First-principles data

Crystal; Symmetry; System; Functional; Remark; Result
Y4Ti3O12; P-1; electrons in the conduction band; r²SCAN + SOC; The electrons are so heavy that they may hop rather than move in bands, which the calculation assumes; "Seebeck coefficient at 300 K (doping 1e+18 per cm³) -722 μV/K; Seebeck coefficient at 300 K (doping 1e+19 per cm³) -523 μV/K; Seebeck coefficient at 300 K (doping 1e+20 per cm³) -324 μV/K; Seebeck coefficient at 300 K (doping 1e+21 per cm³) -114 μV/K"
marcasite-type ruthenium diantimonide; Pnnm; holes; r²SCAN + SOC; The undoped crystal's own electrons and holes change the coefficient by 10 μV/K or more up to 10¹⁸ per cm³ at 300 K, up to 10²⁰ at 600 K and up to 10²⁰ at 900 K, and the second set's often at heavier doping and lower temperature too. Those values hang on the gap, and on giving electrons and holes the same relaxation time. HSE06 gives these bands a gap of 0.52 eV; "Seebeck coefficient at 300 K (doping 1e+18 per cm³) 261 μV/K; Seebeck coefficient at 300 K (doping 1e+19 per cm³) 271 μV/K; Seebeck coefficient at 300 K (doping 1e+20 per cm³) 137 μV/K; Seebeck coefficient at 300 K (doping 1e+21 per cm³) 71 μV/K"
MgZr4O9; C2/m; electrons in the conduction band; r²SCAN + SOC; -; "Seebeck coefficient at 300 K (doping 1e+18 per cm³) -581 μV/K; Seebeck coefficient at 300 K (doping 1e+19 per cm³) -383 μV/K; Seebeck coefficient at 300 K (doping 1e+20 per cm³) -190 μV/K; Seebeck coefficient at 300 K (doping 1e+21 per cm³) -44 μV/K"
C2H6N4NaO4P; C2/c; electrons in the conduction band; HSE06 + SOC; -; "Seebeck coefficient at 300 K (doping 1e+18 per cm³) -584 μV/K; Seebeck coefficient at 300 K (doping 1e+19 per cm³) -386 μV/K; Seebeck coefficient at 300 K (doping 1e+20 per cm³) -193 μV/K; Seebeck coefficient at 300 K (doping 1e+21 per cm³) -47 μV/K"
calcium hydroxide; C2/c; electrons in the conduction band; r²SCAN + SOC; -; "Seebeck coefficient at 300 K (doping 1e+18 per cm³) -402 μV/K; Seebeck coefficient at 300 K (doping 1e+19 per cm³) -212 μV/K; Seebeck coefficient at 300 K (doping 1e+20 per cm³) -68 μV/K"
BaSeF6; R-3m; holes; HSE06 + SOC; -; "Seebeck coefficient at 300 K (doping 1e+18 per cm³) 675 μV/K; Seebeck coefficient at 300 K (doping 1e+19 per cm³) 477 μV/K; Seebeck coefficient at 300 K (doping 1e+20 per cm³) 283 μV/K; Seebeck coefficient at 300 K (doping 1e+21 per cm³) 116 μV/K"
SrAg2MgF6; P2_1/c; electrons in the conduction band; HSE06 + SOC; -; "Seebeck coefficient at 300 K (doping 1e+18 per cm³) -410 μV/K; Seebeck coefficient at 300 K (doping 1e+19 per cm³) -219 μV/K; Seebeck coefficient at 300 K (doping 1e+20 per cm³) -71 μV/K"
ordered ZnSn0.5Ge0.5As2; I-4; electrons in the conduction band; HSE06 + SOC; -; "Seebeck coefficient at 300 K (doping 1e+18 per cm³) -142 μV/K; Seebeck coefficient at 300 K (doping 1e+19 per cm³) -45 μV/K; Seebeck coefficient at 300 K (doping 1e+20 per cm³) -61 μV/K"
In(NH3)(NH2)F2; P2_1/c; electrons in the conduction band; HSE06 + SOC; -; "Seebeck coefficient at 300 K (doping 1e+18 per cm³) -391 μV/K; Seebeck coefficient at 300 K (doping 1e+19 per cm³) -201 μV/K; Seebeck coefficient at 300 K (doping 1e+20 per cm³) -62 μV/K"
TiAsTe; Immm; holes; HSE06 + SOC; -; "Seebeck coefficient at 300 K (doping 1e+18 per cm³) 12 μV/K; Seebeck coefficient at 300 K (doping 1e+19 per cm³) 12 μV/K; Seebeck coefficient at 300 K (doping 1e+20 per cm³) 15 μV/K; Seebeck coefficient at 300 K (doping 1e+21 per cm³) 20 μV/K"
MoCr2Si6; C222; holes; HSE06 + SOC; -; "Seebeck coefficient at 300 K (doping 1e+18 per cm³) 537 μV/K; Seebeck coefficient at 300 K (doping 1e+19 per cm³) 340 μV/K; Seebeck coefficient at 300 K (doping 1e+20 per cm³) 159 μV/K; Seebeck coefficient at 300 K (doping 1e+21 per cm³) 59 μV/K"
Y2SeS2; Immm; holes; r²SCAN + SOC; -; "Seebeck coefficient at 300 K (doping 1e+18 per cm³) 554 μV/K; Seebeck coefficient at 300 K (doping 1e+19 per cm³) 358 μV/K; Seebeck coefficient at 300 K (doping 1e+20 per cm³) 176 μV/K; Seebeck coefficient at 300 K (doping 1e+21 per cm³) 62 μV/K"
half-Heusler LiInSn; -; holes; HSE06 + SOC; -; "Seebeck coefficient at 300 K (doping 1e+18 per cm³) -39 μV/K; Seebeck coefficient at 300 K (doping 1e+19 per cm³) -35 μV/K; Seebeck coefficient at 300 K (doping 1e+20 per cm³) 34 μV/K; Seebeck coefficient at 300 K (doping 1e+21 per cm³) 18 μV/K"
ordered Sr0.25Ca0.75O; Pm-3m; electrons in the conduction band; r²SCAN + SOC; -; "Seebeck coefficient at 300 K (doping 1e+18 per cm³) -531 μV/K; Seebeck coefficient at 300 K (doping 1e+19 per cm³) -335 μV/K; Seebeck coefficient at 300 K (doping 1e+20 per cm³) -153 μV/K; Seebeck coefficient at 300 K (doping 1e+21 per cm³) -39 μV/K"
BaSn2O3; Imma; holes; HSE06 + SOC; -; "Seebeck coefficient at 300 K (doping 1e+18 per cm³) 472 μV/K; Seebeck coefficient at 300 K (doping 1e+19 per cm³) 279 μV/K; Seebeck coefficient at 300 K (doping 1e+20 per cm³) 120 μV/K; Seebeck coefficient at 300 K (doping 1e+21 per cm³) 24 μV/K"
MgPdPt2O6; Cmmm; holes; HSE06 + SOC; -; "Seebeck coefficient at 300 K (doping 1e+18 per cm³) 644 μV/K; Seebeck coefficient at 300 K (doping 1e+19 per cm³) 446 μV/K; Seebeck coefficient at 300 K (doping 1e+20 per cm³) 254 μV/K; Seebeck coefficient at 300 K (doping 1e+21 per cm³) 85 μV/K"